First-principles data

crystal  space group  case  theory  result
AlGa2SbAs2  Imm2  (100)-oriented surface, film 8.3 angstroms in thickness  PBEsol  conduction band minimum below the vacuum level 4.12 eV
NbTa2Si6  C222  (001)-oriented surface, film 19.7 angstroms in thickness  LDA  electronic DOS in a window of about ±0.2 eV centered on the Fermi energy 0.569 states/eV per atom
Ga2TeSe  P-3m1  sheet, 1 layer  PBE+D3(BJ)  energy of cleavage 0.31 J m⁻²
Al2CuMg  -  thin film exposing the (001) face, roughly 14 Å in thickness, outermost Al sites occupied by Ge  LDA  work function Φ 4.71 eV